Computed values

Sr2PdO3(101) surface [Immm], Sr-terminated, with O beneath; r2SCAN meta-GGA; E_surf 1.1 J/m²
Cu2CdSnTeSe3 [Cm], Mg_Cu; r2SCAN+rVV10 with HSE06 band edges; (+/0) CTL above the VBM 0.59 eV; (+/0) CTL below the CBM 0.01 eV